Calculated properties

Calculations on an O vacancy with added 2 H near the interface of amorphous HfO2 on monolayer WSe2 (2.0 Å into the amorphous HfO2 from interface 1) with TASK (remark: one site in one model; shallow levels aren't counted; the passivant doesn't stay bonded at the defect; a nearby site is lower; a lower state of another sort isn't counted) yield a ground-state charge for an electron chemical potential at the VBM of monolayer WSe2 of 4 e and a charge state with the lowest formation energy for EF at the CBM of ML WSe2 of 0.00 e.

With HSE06+D3(BJ), we obtain for a Se vacancy near the interface of h-BN on monolayer WSe2 (1.6 Å into the monolayer WSe2 from interface 2, at a site bonded to 3 W) (remark: one site in one model; shallow levels aren't counted) a ground-state charge for an electron chemical potential at the VBM of monolayer WSe2 of 0.00 e and a charge state with the lowest formation energy for EF at the CBM of ML WSe2 of -1 e.